DFT results

* Si–O–Si(O) dimer terminated by NC on the left and OH on the right: VASP (PBE, half hole) O 1s core-level shift -0.72 eV, Si 2p core-level shift of the right atom 1.91 eV